compound & symmetry & theory & ΔHf [eV per atom] \\
\hline
tetragonal LiAgZnBr4 & #82 & r²SCAN & -1.17 \\
monoclinic Li2MgSnTe4 & #10 & r²SCAN & -0.71 \\